{"compound": "Ga-doped layered hexagonal Al0.75Sc0.25N (50% of cation sites, layers held flat)", "system": "unstressed, disorder represented by a single Ga24Sc12Al12N48 quasirandom cell", "method": "r²SCAN+rVV10", "remark": "the same calculation in HSE06 missed its lab check", "calculated electronic band gap (counting any defect levels) [eV]": 2.43}
{"compound": "non-crystalline ZrSiO4", "system": "reaction Si-O + H2O → Si-OH + H-O of one molecule with one Si-O bond, for one 1.64 Å Si–O bond chosen for a low-energy transition state, attacked Si bonded to 4 O, leaving O bonded to 1 Si and 2 Zr at 100° and 137° to that bond", "method": "rev-vdW-DF2 on r²SCAN+rVV10 geometries", "remark": "the same calculation in r2SCAN+rVV10 missed its lab check on reaction energies; a learned potential made the glass; other bonds change too; the search is unsure in glasses with a metal; the attacked bond doesn't fully break", "Δ_rE relative to the infinitely separated molecule and glass, negative if exoergic [eV]": -0.44}
{"compound": "one Sb atom on free-standing monolayer 1H-MoS2 with one S vacancy in the upper face", "system": "at the transition state for passing through", "method": "r²SCAN+rVV10", "height above the mid-plane of the sheet [angstrom]": -1.43, "QTAIM charge of Sb [e]": 0.48, "Hirshfeld magnetic moment of Sb [μ_B]": 0.18, "total magnetisation [μ_B]": 1, "minimum Sb–S distance [angstrom]": 2.29, "minimum Sb–Mo distance [angstrom]": 2.60}
{"compound": "zinc-blende Ge0.5Si0.5", "system": "Ga_Ge defect, ordered structure, -1 charge state, defect concentration 1×10²⁰ cm⁻³, electron-phonon scattering neglected", "method": "r²SCAN + T-matrix and Boltzmann transport", "remark": "this method missed its lab check on dopants that give free carriers; the real, disordered material conducts heat much less well", "lattice thermal conductivity at 300 K with a boundary scattering length of 20 nm [W m-1 K-1]": 10.0, "lattice thermal conductivity at 300 K with a boundary scattering length of 100 nm [W m-1 K-1]": 26.9, "lattice thermal conductivity at 300 K with a boundary scattering length of 1000 nm [W m-1 K-1]": 64.5}
{"compound": "the reaction CH3CH2CH2* → CH3CHCH2* + H* on Si-terminated C49-TiSi2(021) (axes a < c < b)", "method": "optB88-vdW//rev-vdW-DF2", "remark": "not checked against measurements", "reaction energy with each species adsorbed separately [eV]": 0.39}
{"compound": "gaseous AlH(OH)2", "system": "name: hydridodihydroxoaluminium", "method": "r²SCAN-D4//ωB97X-D3(BJ)", "remark": "not checked against measurements", "IE_v [eV]": 11.02}
{"compound": "surface step CH3CH2C(O)CHCCHC* + O* → CH3CH2C(O)CHCCC* + OH* on the (211) face of iridium", "method": "rev-vdW-DF2", "C-H bond length in the transition state (breaking bond) [angstrom]": 1.53, "d(H–O) at the transition state for the incipient bond [angstrom]": 1.22, "magnitude of the imaginary vibrational wavenumber at the saddle point, slab kept rigid [1/cm]": 1697, "q_ads(TS), net Bader charge [e]": -1.31, "zero-point energy contribution to the forward activation barrier [eV]": -0.19}
{"compound": "amorphous InGaZnO4 (a-InGaZnO4)", "system": "O atom (bonded to 2 In and 1 Ga; 2.60 Å from the defect) at an O vacancy (charge +2; the missing O was bonded to 3 In and 1 Zn; nearest metals In at 2.1 Å, Zn at 2.2 Å, In at 2.4 Å, In at 2.9 Å and Ga at 3.0 Å)", "method": "LAK on r²SCAN geometries", "remark": "such values missed their lab check; a learned potential made the glass", "¹⁷O quadrupole coupling constant (C_Q) [MHz]": 5.78}
{"compound": "IrIn2", "space_group": "#70", "system": "r2SCAN-relaxed structure, a < b < c", "method": "hybrid DFT (HSE06)", "ballistic conductance per unit area across the (111) plane [×10¹⁵ S/m²]": 0.551}
{"compound": "amorphous 1:1:2 indium-gallium-zinc oxide", "system": "Zn atom (bonded to 5 O; 3.41 Å from the defect) at an O vacancy (charge 0; the missing O was bonded to 2 In and 2 Zn; nearest metals Zn at 1.7 Å, In at 2.2 Å, In at 2.6 Å, Zn at 3.0 Å and Ga at 3.1 Å)", "method": "DFT (r2SCAN)", "remark": "such values missed their lab check; a learned potential made the glass", "⁶⁷Zn NMR quadrupolar coupling parameter C_Q [MHz]": 29.5, "asymmetry parameter η of the electric field gradient tensor": 0.78}
{"compound": "non-crystalline Si3N4 with 4.3 surface NH2 and 4.3 surface NH per square nanometer", "system": "reaction RuO4 → RuO4* (in which the surface's Si-N bond parts) at a full inhibitor layer of HCOOH (bound by HCOOH + NH2* → CHO2* + NH3; 4.3 per nm²), less one molecule per cell,, supercell area 1.16 nm², p_gas = 10 Pa", "method": "transition-state theory on optB88-vdW//r²SCAN+rVV10", "remark": "not checked against measurements; a higher saddle may lie on the way; from a constrained structure, not a true saddle; its edge-sharing tetrahedra may be unusually reactive; one patch of a glass that a learned potential made; other bonds change too; the product can fall back, so it assumes a further step that takes 1 s; the slab has a lower form; with estimated vibrations", "log10(net TOF / s⁻¹) at 150 °C, without competing reactions": -23.5, "log10(net TOF / s⁻¹) at 250 °C, without competing reactions": -18.9, "log10(net TOF / s⁻¹) at 350 °C, without competing reactions": -16.9}
{"compound": "rutile SnO2", "space_group": "#136", "system": "Mn_Sn defect, lowest-energy configuration for each charge state", "method": "DFT (r2SCAN)", "remark": "the supercell may bias an open shell's anisotropy; not checked against measurements", "lowest eigenvalue of the elastic dipole tensor in charge state +1, with the Fermi level at the VBM (positive for lattice expansion) [eV]": -13.5, "intermediate principal value of the elastic dipole tensor (positive = expansive) for charge state +1, Fermi level at the VBM [eV]": -11.0, "highest principal component of the elastic dipole tensor, P_max (charge state +1, Fermi level at the valence band maximum, positive for expansion of the host) [eV]": -9.2}
{"compound": "Zr(OH)3(OZr(OH)3) → Zr(OH)3(OP(O)(OH)2) step in water (H3PO4 consumed, Zr(OH)4 produced)", "system": "undissociated solutes at 1 mol L⁻¹ in pure water, no explicit solvent molecules", "method": "ωB97M-V/C-PCM//B3LYP-D4", "remark": "checked against only a few measurements", "Gibbs free energy of reaction at 25 °C [kJ mol⁻¹]": -10.2}
{"compound": "amorphous In-Zn-O with In:Zn = 5:1", "system": "Zn atom (neighbours O at 1.96, 2.02 and 2.08 Å; H at 1.68 Å; nearest metal Zn at 2.79 Å; 1.68 Å from the defect) at an O vacancy holding one H (charge +1; as H on metal; the missing O was bonded to 4 In and 1 Zn; nearest metals Zn at 1.9 Å, In at 2.4 Å, In at 2.6 Å, In at 2.8 Å and In at 2.8 Å)", "method": "HSE06 on r²SCAN geometries", "remark": "such values missed their lab check; a learned potential made the glass", "⁶⁷Zn NMR quadrupolar coupling parameter C_Q [MHz]": 21.0, "asymmetry parameter η of the electric field gradient tensor": 0.53}
{"compound": "SiOC(CH3)(CHC(CH3)(O)) adsorbed at the Si-terminated (111) face of CoSi2", "method": "rev-vdW-DF2", "d(O_ads–Si_surf), shortest [angstrom]": 1.81, "nearest-neighbor distance from adsorbate Si to surface Si [angstrom]": 2.42, "d(Si_ads–Co_surf), shortest [angstrom]": 2.43, "r_max(C–C), adsorbate-internal bonds [angstrom]": 1.49, "d_max(C-O) within the adsorbate [angstrom]": 1.33, "O-Si bond length of the adsorbed species [angstrom]": 1.72}
{"compound": "thermal ALD of NiAl on Al/Ni-terminated NiAl(110) from NiCp(NO), then Al(CH3)3", "system": "doses: 10 Pa for 2 s then 100 Pa for 10 s, with 5 s purges", "method": "a mean-field microkinetic model on rev-vdW-DF2 (worse than guessing on published processes)", "remark": "this model missed its lab check; the model has no sink for the precursor's carbon, so any that stays limits growth; no growth of NiAl, with solid AlN favoured; that may be false, as this functional puts deposition too far uphill; not yet steady", "net Al deposition per ALD cycle at 300 °C [atoms/nm²]": 0.062, "net Ni deposition per ALD cycle at 300 °C [atoms/nm²]": 0.0057}
{"compound": "pair of neutral Co and Te atoms in vacuum", "system": "most stable electronic state found within the spin-unrestricted approach", "method": "scalar-relativistic r²SCAN", "N↑ − N↓ at 0.3 Å separation": 1, "N↑ − N↓ at 0.4 Å separation": 1, "N↑ − N↓ at 0.45 Å separation": 1, "N↑ − N↓ at 0.5 Å separation": 1, "N↑ − N↓ at 0.6 Å separation": 1, "N↑ − N↓ at 0.7 Å separation": 1}
{"compound": "interstitial O in a stack of monoclinic HfO2(010) between W(110) electrodes", "system": "10.2 Å from the electrode's outer plane at interface 2, in the monoclinic HfO2, 9.4×10¹³ per cm²", "method": "LAK", "remark": "one site in one model; a lone defect's would differ; only one void was searched; not checked against measurements", "formation energy at the Fermi energy of the electrode, using the O2 molecule as the chemical potential reference [eV]": -1.46}
{"compound": "Ge-H bond oxidation by H2O2 in water (SiGe cluster model GeH(SiH3)F-H)", "system": "3 additional explicit water molecules, 1 M etchant, stepwise oxidation", "method": "r²SCAN-D4/SMD//B3LYP-D4", "remark": "this method missed its lab check", "G(reactant complex) − G(separated reactants) at 25 °C [kJ mol⁻¹]": 22.1, "G(adduct intermediate) − G(separated reactants) at 25 °C [kJ mol⁻¹]": 48.3, "G(TS2) − G(separated reactants) at 25 °C (TS2: H–O formation, Ge–H and O–O cleavage) [kJ mol⁻¹]": 96.8, "Gibbs free energy change from the separated reactants to the product complex at 25 °C [kJ mol⁻¹]": -363.2}
{"compound": "bromine transfer from adsorbed MoO2Br to the Si-terminated (10-11) surface of hexagonal MoSi2 to form adsorbed MoO2", "method": "harmonic transition-state theory on r²SCAN+rVV10//rev-vdW-DF2", "remark": "the same calculation in rev-vdW-DF2 missed its lab check on barriers", "lg(k_fwd/s⁻¹) at 200 °C": 5.5, "lg(k_fwd/s⁻¹) at 300 °C": 6.7, "lg(k_fwd/s⁻¹) at 400 °C": 7.5}
{"compound": "elementary step CH3CH2OH* + * → CH3CHOH* + H* on W(110)", "method": "r²SCAN+rVV10//rev-vdW-DF2", "remark": "the same calculation in rev-vdW-DF2 missed its lab check", "E_TS − E_IS, with the adsorbed reactant as initial state [eV]": 0.66, "energy of the activated complex relative to the reactant in the gas phase [eV]": -0.48}
{"compound": "NO adsorbed on the α-cristobalite SiO2 (101) surface (4.9 single silanols nm⁻²)", "system": "undissociated, 0.61 molecules/nm²", "method": "RPBE-D3//r²SCAN+rVV10", "remark": "the same calculation in r2SCAN+rVV10 missed its lab check", "adsorption energy, defined as E(adsorbate/surface) − E(surface) − E(free adsorbate) [eV]": -0.15}
{"compound": "gas-phase conversion of In(CH3)3 to In(CH3O)(CH3)2 via protonolysis by CH3OH with release of CH4", "method": "transition-state theory with Eckart tunneling on PW6B95-D3(BJ)//ωB97X-D3(BJ)", "remark": "the same calculation in ωB97M-V missed its lab check on rates", "decadic logarithm of the reaction rate constant in cm³ per molecule per second at 100 °C in the high-pressure limit": -19.4, "decadic logarithm of the reaction rate constant in cm³ per molecule per second at 200 °C in the high-pressure limit": -18.4, "decadic logarithm of the reaction rate constant in cm³ per molecule per second at 300 °C in the high-pressure limit": -17.7, "decadic logarithm of the reaction rate constant in cm³ per molecule per second at 400 °C in the high-pressure limit": -17.1}
{"compound": "Cl–Si(100)(2×1) with one Si–Cl bond per dimer atom", "system": "surface Si atom (bonded to 3 Si, and to C of the adsorbate; 1.8 Å below the adsorbate-free surface's top heavy atom) beside reacted 3-hexyne (turned into C6H10Cl (with Cl from the slab, on Si)), adsorption density 0.85 nm⁻²", "method": "r²SCAN on r²SCAN+rVV10 geometries", "remark": "other products may be lower", "atoms-in-molecules (AIM) charge on Si in the ground state [e]": 0.87, "Bader charge of Si with the core hole (hole charge included) [e]": -0.55}